Computed values

Task: estimate the DFT (LDA) result for Al2AsGaP2 (space group Imm2, #44).
Answer: theoretical bandgap 1.33 eV

Q: What does HSE03 give for Au2PdSn (space group R3m, #160)?
A: The theoretical bandgap is 0.00 eV.